Computed values

Compound, Symmetry, System, Functional, Remark, Result
delafossite CuAlO2, R-3m, "Ge substituting for Cu, 1 in 7", AM05, doubtful: it includes the strain energy of another functional's geometry, energy of substitution 0.80 eV
Ag2CO3, "P2_1/m, #11", "tin substituting for silver (Sn_Ag), 1 in every 12 substituted", PET-OMat-S (machine-learned potential), -, energy of substitution -0.81 eV
SnSi3, "P-4m2, #115", "neutral silicon vacancy (V_Si) (site 3 of 5), 24-atom host supercell, Sn-rich regime", HSE06, doubtful: it includes the strain energy of another functional's geometry, formation energy 2.95 eV
In6N2P3Sb, "Pm, #6", "germanium substituting for phosphorus (Ge_P) (site 3 of 3), 1 in every 6 substituted", r2SCAN, -, "near-Fermi-level density of states (DOS, window half-width ≈ 0.4 eV) 0.143 states/eV per atom"
Y2Au3Al4Sn, "C222, #21", "gallium substituting for aluminum (Ga_Al) (site 1 of 3), 1 in every 12 substituted", r2SCAN, -, "near-Fermi-level density of states (DOS, window half-width ≈ 0.4 eV) 0.288 states/eV per atom"
Y3Co2Ni(110), "P4/mmm, #123", 7.0 Å thin film, r2SCAN+rVV10, -, net spin moment 0.21 μB/atom
TaW4Mo, "P2_1/m, #11", "titanium substituting for tantalum (Ti_Ta), 1 in every 4 substituted", r2SCAN, -, energy of substitution -0.04 eV
Mg4ZrNb3N8, R-3m, "neutral Mg vacancy (site 1 of 2), 32-atom cell, from the pure elements", PBEsol, -, formation energy 3.01 eV
Fr2MgF4, "I4/mmm, #139", -, r2SCAN, -, atomic volume 19.5 Å³/atom
ZnAl2SnN4, "Pm, #6", -, HSE06, -, computed largest energy gap near the Fermi level 2.109 eV; computed energy gap between occupied and unoccupied states 2.109 eV
wolframite-type MgWO4, "P2/c, #13", "iridium substituting for tungsten (Ir_W), 1 in every 8 substituted", LDA, -, net spin magnetization integrated over the cell 3 μ_B
Y3Zn2Ga, "P-3m1, #164", -, PBEsol, -, a-axis lattice constant 4.979 angstrom; unit-cell parameter c 6.103 angstrom